First-principles data

* Ta$_3$W$_2$Ni$_4$ [I4/mmm], element: Ni: r2SCAN, initial state alone mean initial-state Ni 2p3/2 core-level binding energy 852.87 eV, initial-state ΔE$_B$ of Ni 2p3/2 (max − min over sites) 0.06 eV